Calculated properties

## AgRbTe (P-6m2)
DFT-LDA results
electron band mass: 0.07 m_0